DFT results

## indium gallium zinc oxide (ZnInGaO4) [R3m, #160], interstitial F atom (F_i)
r²SCAN results
remark: a lower state may be missing
number of unpaired electrons (q = 0): 1
number of unpaired electrons (q = -1): 0.0

## HCO adsorbed on (110)-oriented molybdenum after prior adsorption of 2.3 C₅H₅ groups per nm², 1.75 nm² surface supercell
r²SCAN+rVV10//rev-vdW-DF2 results
remark: the same calculation in rev-vdW-DF2 missed its lab check on clean surfaces; the clean surface's cell may differ in width
ΔE_ads relative to the clean surface (positive = weaker adsorption): 0.05 eV

## first transition state in the aqueous cleavage of the Ga-N bond of [Ga(OH)3-NH2]⁻ (a cluster model of GaN in an alkali) by HF2⁻, 3 further explicit waters, etchant at 1 mol/L, a path on which the metal first binds the new group; at this point: Ga-F forms
ωB97M-V/SMD//B3LYP-D4 results
remark: continuum solvation is poor at so high a charge
Wiberg index of the scissile Ga–N bond to the leaving group: 0.47
IAO-derived charge of the gallium center: 1.32 e
q_IAO(leaving N): -0.80 e
bond order (Wiberg) of the nascent Ga–F bond: 0.12

## (110)-oriented silicon terminated with one hydrogen per topmost surface atom, reaction AsH3 → AsH2* + H* (opening one of the surface's Si-Si bonds), supercell area 1.25 nm², p_gas = 10 Pa
transition-state theory on r²SCAN+rVV10 results
remark: this method missed its lab check on sticking probabilities; with estimated vibrations
log10(A / s⁻¹) for the reaction from the adsorbed state at 250 °C: 11.5
log10 of the first-order rate constant for reaction of the adsorbed species, in s⁻¹, at 250 °C: -9.2

## methylated amorphous SiO2 (a model of SiOCH), with 2.8 Si-CH3 and 1.4 OH per nm², reaction O-H* + BuCCH → O-(BuCCH·H)* (BuCCH = 1-hexyne), 1.45 nm² cell
r²SCAN+rVV10 results
remark: one patch of a glass that a learned potential made; the slab may have a lower form
Bader atomic charge of the O atom taking part in the reaction, at the transition state: -1.49 e
Bader atomic charge of the H atom taking part in the reaction, at the transition state: 0.40 e

## amorphous InGaZnO_x (In/Ga/Zn molar ratio 4/2/3), O atom (bonded to 1 In and 2 Ga; 2.46 Å from the defect) at an O vacancy (charge +2; the missing O was bonded to 1 Ga and 2 Zn; nearest metals Zn at 2.0 Å, Ga at 2.1 Å, Zn at 2.3 Å, In at 3.5 Å and Ga at 3.6 Å)
HSE06 on r²SCAN geometries results
remark: such values missed their lab check; a learned potential made the glass
NQCC C_Q for ¹⁷O: 5.83 MHz

## amorphous HfO2 with 6.7 OH per nm², reaction O-H* + HfCp2Cl2 → O-Hf(C5H5)Cl2* + CpH (HfCp2Cl2 = dichlorobis(cyclopentadienyl)hafnium) at a full inhibitor layer of butanethiol (bound by BuSH + OH* → C4H9S* + H2O; 3.3 per nm²), 1.19 nm² cell
r²SCAN+rVV10 results
remark: not checked against measurements; a surface atom is drawn up, over an unknown barrier; one patch of a glass that a learned potential made
ΔE_r for forming the adsorbed products from the non-interacting reactants: 0.38 eV
overall energy change of reaction from isolated reactants to isolated products: 0.60 eV

## silicon oxycarbide (amorphous, 9 at% C, 0 at% H, model formula Si42C10O64), reaction Si-O + NH3 → Si-NH2 + H-O of one molecule with one Si-O bond, at one 1.68 Å bond picked for a low transition state and for a low product, with the attacked Si bonded to 3 O and 1 C, and the leaving O to 2 Si at an angle of 125° to the bond, with the molecule beside it, before it reacts
r²SCAN+rVV10 results
remark: the glass is a bond-switching model
d(Si–O) between the attacked and leaving atoms: 1.77 Å
d(Si–N) between the attacked atom and the N from the molecule: 1.97 Å
distance d(N–H) between the molecule's N and the H being transferred: 1.02 Å
separation between the departing oxygen and the hydrogen being transferred: 2.39 Å

## reaction Mo((CH3)3CN)2(N(CH3)2)2(g) + 2/3 Si3H8(g) → MoSi2(s) + 2 CH3C(CH2)CH3(g) + 2 CH3NCH2(g) + 14/3 H2(g) + N2(g)
optB88-vdW//rev-vdW-DF2 results
remark: this method missed its lab check, putting depositions too far uphill
reaction energy (electronic): 2.55 eV
Gibbs free energy change at 200 °C for gaseous reactants and products each at 1 bar: -3.37 eV
Gibbs free energy change at 300 °C for gaseous reactants and products each at 1 bar: -4.42 eV
Gibbs free energy change at 400 °C for gaseous reactants and products each at 1 bar: -5.48 eV

## β-silicon nitride, complex formed by O at the N position and O at the N position (O_N–O_N), minimum-energy configuration at every charge state
r²SCAN results
remark: not checked against measurements
V_rel (q = 0): 7.3 Å^3
strain derivative of the formation energy in charge state 0 under tensile biaxial strain in the (001) plane: -223 meV/%
strain derivative of the defect formation energy for uniaxial stress along [100] (tensile strain positive), charge state 0, minimum over defect orientations: -83 meV/%
strain derivative of the defect formation energy for uniaxial stress along [100] (tensile strain positive), charge state 0, maximum over defect orientations: -49 meV/%

## CH2CHCC* dissociation to CHCHCC* + H* at the (111) surface of copper
rev-vdW-DF2 results
remark: not checked against measurements
reaction energy for separately adsorbed reactants and products: 0.53 eV

## adsorbate-free Ir(111), C atom (bonded to 3 H and Al) of intact adsorbed AlMe2Cl, θ = 0.98 nm⁻²
PBEsol ΔSCF on r²SCAN+rVV10 geometries results
remark: its lab check passed, but had no case like this; partly dissociated, with a bond stretched by over 18%
binding energy of the C 1s photoemission line (zero at the Fermi level, calibrated using one measured line): 282.96 eV

## clean (100) surface of TiN, reaction RuCp2 → C10H9Ru* + H* (by C-H scission, with the H going to the surface's N; RuCp2 = bis(cyclopentadienyl)ruthenium) at a full inhibitor layer of pyridine (bound by pyridine → C5H4N* + ½ H2; 4.5 per nm²), 1.78 nm² surface unit cell
optB88-vdW//r²SCAN+rVV10 results
remark: not checked against measurements; from a constrained structure, not a true saddle
ΔE‡ relative to the separated reactants: 3.47 eV
transition-state energy relative to the adsorbed state: 4.21 eV
transition-state destabilization by the inhibitor (positive if raised), inhibited minus uninhibited surface at their respective best sites: 3.16 eV

## stack of two oppositely oriented ZrSe2 monolayers halfway between the AbC AcB and AbC BaC arrangements, -2% in-plane biaxial strain, sites labeled bottom to top, uppercase for anions and lowercase for cations
DFT-LDA results
remark: not checked against measurements; rough, as the gap is nearly or fully closed
energy measured from that of the AbC AcB stacking sequence: 11.33 meV per unit cell
interlayer spacing d (between the facing atomic planes): 2.985 Å

## wurtzite gallium nitride, Ru at the Ga position (Ru_Ga), N↑ − N↓ equivalent to 0 μB at q = +1 and 1 μB at q = 0
HISS + one-dimensional multiphonon theory with HSE06 coupling results
remark: from an extrapolated curve; other routes probably dominate; such values missed their lab check badly, and real capture can be far faster
direct nonradiative multiphonon electron capture cross section at T = 300 K, initial charge state +1: 1.2e-17 cm²

## OH-terminated amorphous Ta2O5 (4.7 OH/nm²), reaction O-H* + AlMe2Cl → O-AlMeCl* + CH4 (first ligand exchange), surface cell area 1.27 nm²
HSE06-D3(BJ)//r²SCAN+rVV10 results
remark: not checked against measurements; one patch of a glass that a learned potential made
reaction energy after desorption of the gaseous product, relative to the separated reactants: -3.04 eV
E_rxn at the most stable site found (separated products vs. separated reactants): -3.46 eV
energy change from separated reactants to products still adsorbed on the surface: -2.32 eV

## rhodium (Rh) [Fm-3m, #225], N atoms randomly occupying interstitial sites, 2.9 defects per 100 lattice sites
GGA-PBEsol results
density of states at the Fermi level: 1.3 states/(eV atom)

## the reaction TiI4* → TiI3* + I* on Si/Ti-terminated Ti5Si3(0001)
optB88-vdW//rev-vdW-DF2 results
remark: the same calculation in rev-vdW-DF2 missed its lab check; the program warned about an electronic state; the barrier may be far too high, as the path may not begin at the reactant's lowest pose; it probably has a faster way to split
transition-state energy relative to the gas-phase reactant: -2.83 eV

## Ru(0001) surface with a 1/4 ML p(2×2) oxygen adlayer in hcp hollow sites, C atom (bonded to H and 2 C, and to Ru of the surface; one of 4 alike) of intact adsorbed benzaldehyde, θ = 0.99 nm⁻²
RPBE ΔSCF on r²SCAN+rVV10 geometries results
remark: not checked against measurements; a bond of the surface opens
core-level C 1s binding-energy shift (relative to C bonded to H and 2 C in gaseous benzaldehyde, 1.38 and 1.40 Å from its heavy neighbours, after adding the adsorbate-free surface's work function): -1.55 eV

## GaAs (F-43m) with S on 3.12% of the As sites (6.9×10²⁰ cm⁻³), periodic array of neutral dopants, at the undoped r2SCAN lattice, no spin-orbit coupling
HSE06 on r²SCAN geometries results
remark: not checked against measurements
E_V(doped) − E_V(undoped) with the host cores aligned: -0.082 eV
VBM spectral weight: 98 %
fraction of the valence band edge state on sulfur: 1.2 %
conduction-band shift ΔE_c relative to the undoped crystal, aligned at the host cores: -0.190 eV
spectral weight retained by the conduction band edge: 83 %
sulfur character of the conduction band edge: 3.7 %

## α-antimony telluride, Y at the Sb position (Y_Sb)
HSE results
d_min(Y–Te), q = 0: 3.06 Å
distance of the Y atom from the lattice site, charge 0: 0.12 Å

## gallium arsenide (GaAs) [F-43m, #216], shear displacement of 1/2[1-10] across the (111) slip plane, on the shuffle plane, 3% out-of-plane compression, constant-stress work term included
HSE06 on r²SCAN geometries results
remark: not checked against measurements
γ_usf, relaxed parallel as well as perpendicular to the slip plane: 1219 mJ/m²

## isolated Al2O3(100) slab of 6 cation layers built from the θ phase (C2/m), indexed with a = 11.8 Å, b = 2.9 Å, c = 5.6 Å, (2×1) slab, each surface with 2 adsorbed HF per 33 Å²
r²SCAN+rVV10 results
remark: not checked against measurements
surface stress component parallel to the 5.81 Å lattice vector (positive = tensile): -0.85 N/m
τ_⊥ (surface stress normal to the 5.81 Å cell edge, tension positive): 0.63 N/m
magnitude of the surface shear stress along the 5.81 Å cell edge: 0.00 N/m

## Y-Pd compound YPd [Cmcm, #63]
GGA-PBEsol results
remark: not checked against measurements
(ρ₀λ)_a, constant mean free path: 11.9 ×10⁻¹⁶ Ω m²
(ρ₀λ)_b, constant mean free path: 21.5 ×10⁻¹⁶ Ω m²
ρ₀λ product along c (constant mean free path approximation): 8.67 ×10⁻¹⁶ Ω m²
(ρ₀λ)_avg, average over transport directions, constant mean free path: 12.2 ×10⁻¹⁶ Ω m²